formula & space group & theory & result \\
\hline
Cd₂P₃I & C2/c & r2SCAN+rVV10 & minimum optical phonon frequency at q = 0 37 cm^-1; highest zone-centre phonon wavenumber with the longitudinal-optical (LO) correction 465 cm^-1; average frequency ω_avg of the polar lattice vibrations 67 cm^-1 \\
RhInSn & F-43m & PBEsol with the coupling to phonons & Sommerfeld constant γ 5.65 mJ/(mol K²) \\
spinel-type beryllium phosphorus nitride & - & r2SCAN & static dielectric constant κ 10.5 \\
Li₆BeO₄ & Pban & r2SCAN & atomic volume 7.9 Å³ per atom \\